## m-HfO2, defect pair of strontium substituting for hafnium and a copper interstitial defect, charge +2, spin 1/2, about C1 symmetry, nucleus: Hf with 7 O at 2.03 to 2.26 Å, 3.12 Å from the atom with the most spin
DD-PBE0 on HSE06 geometries results
remark: the isotropic part lacks core polarization
isotropic component of the ¹⁷⁷Hf hyperfine tensor: -6.39 MHz
¹⁷⁷Hf dipolar HFC A_dip (A∥ = A_iso + 2A_dip): -0.30 MHz